Simulation summary

Compound & Symmetry & Case & Method & Remark & Result & experimental value \\
\hline
Ni3Ag3Ga2 & Pmmm & - & RPBE & - & density of states within about 0.2 eV of the Fermi level 0.438 states/eV per atom & - \\
YSi2 & P6/mmm & - & PBEsol & - & density of states within about 0.2 eV of the Fermi level 0.602 states/eV per atom & - \\
TiNbAl6 & Cmmm & - & PBE & - & density of states within about 0.2 eV of the Fermi level 0.322 states/eV per atom; shear modulus (Hill average) 97.16 GPa; Young's modulus (Hill average) 228.0 GPa & - \\
Ni3Sn4 & C2/m & +1.6% biaxial strain in the (010) plane & revPBE & - & density of states within about 0.2 eV of the Fermi level 0.396 states/eV per atom & - \\
PbCuTiO4 & I4mm & - & PBE & - & density of states within about 0.2 eV of the Fermi level 0.157 states/eV per atom & - \\
Lu2ScNb & Pmm2 & in the Y2ScNb lattice & LAK & - & density of states within about 0.2 eV of the Fermi level 0.979 states/eV per atom; mean Fermi velocity 2.398 10⁵ m/s & - \\
NbW3C2N2 & Pmm2 & (001) biaxial strain, ε = +1% & r2SCAN & - & density of states within about 0.2 eV of the Fermi level 0.224 states/eV per atom; mean in-plane stress, positive in tension 8.412 GPa & - \\
Heusler Co2MnGa & Fm-3m & at 12 GPa & PBEsol & - & density of states within about 0.2 eV of the Fermi level 0.493 states/eV per atom; mean Fermi velocity 2.078 10⁵ m/s; spin polarisation near the Fermi level 82.49 %; largest spin moment on one atom 2.580 μB; Drude plasma energy (mean over directions) 2.190 eV; resistivity times mean free path, ρλ (mean over directions) 26.24 10⁻¹⁶ Ω m² & Co2MnGa (L21, Fm-3m) at ambient pressure: ordered moment 3 μB (for Mn) \\
Ge-IV & - & (110) biaxial strain, ε = +3% & GFN1-xTB (tight binding) & - & density of states within about 0.2 eV of the Fermi level 0.196 states/eV per atom; energy relative to the unstrained cell 13.84 meV/atom; mean in-plane stress, positive in tension 3.013 GPa & - \\
ordered BeIr2Ga0.5Al0.5 & R-3m & - & PBEsol & - & density of states within about 0.2 eV of the Fermi level 0.270 states/eV per atom & - \\
GaBAsSb & R3m & - & PBEsol & - & density of states within about 0.2 eV of the Fermi level 0.360 states/eV per atom; mean Fermi velocity 8.942 10⁵ m/s & - \\
SnCuO2 & - & two-dimensional (2D) nanosheet, uniaxial strain εxx = -1.6%, x ∥ shortest lattice vector & PBEsol & doubtful & density of states within about 0.2 eV of the Fermi level 0.240 states/eV per atom & - \\
Nb2SeS & P-6m2 & on the lattice of V2SeS & PBEsol+SOC & - & density of states within about 0.2 eV of the Fermi level 0.557 states/eV per atom; mean Fermi velocity 5.456 10⁵ m/s & - \\
MnPdNi6 & P4/mmm & - & LDA & - & density of states within about 0.2 eV of the Fermi level 1.643 states/eV per atom; spin polarisation near the Fermi level -18.12 %; largest spin moment on one atom 2.664 μB & - \\
TaNb2C3 & P-6m2 & in the TaNb2N3 lattice & PBE & - & density of states within about 0.2 eV of the Fermi level 0.711 states/eV per atom & - \\
NiAgIn & P3m1 & [1-100] axis strained by +2%, remaining dimensions unchanged & rSCAN & - & density of states within about 0.2 eV of the Fermi level 0.471 states/eV per atom & - \\